crystal; space group; functional; modulus of rigidity [GPa]; Young modulus [GPa]; Poisson's ratio; density [g/cc]; bulk modulus of elasticity [GPa]; A^U
monoclinic LuP3O9 (lutetium metaphosphate); Cc, No. 9; DFT-r2SCAN; 31.8; 75.1; 0.18; 3.69; 37.4; 0.71
monoclinic La4PSe2S; P2/m, No. 10; r2SCAN+rVV10; 42.5; 108; 0.27; 5.91; 78.2; 1.8
CrMn2Pt; P4/mmm; DFT-r2SCAN; 81.3; 202; 0.24; 10.3; 129; 0.84
CuAu2Zn6; C2/m; DFT-r2SCAN; 36.3; 99.0; 0.36; 10.9; 122; 1.3
CuSO3; C2/m; r2SCAN+rVV10; 16.0; 41.1; 0.29; 3.63; 24.4; 3.3
tetragonal Sc2MgPt3; P4/mmm, No. 123; DFT-r2SCAN; 39.1; 107; 0.37; 11.4; 140; 1.8
rhombohedral Ba2NiRuO6; R-3m, No. 166; r2SCAN+U; 45.7; 122; 0.33; 6.56; 120; 0.44
cubic Ca3Co4As4; I-43m, No. 217; DFT-r2SCAN; 53.8; 136; 0.26; 5.70; 94.8; 0.07